First-principles data

Hf4N3 in R3m by r2SCAN → density of states at the Fermi level 0.38 per eV per atom
tetragonal Nb₅Te₄ in I4/m, No. 87 by r2SCAN → Re(ε) at 633 nm 3.9, dielectric loss factor ε″ at 633 nm wavelength 18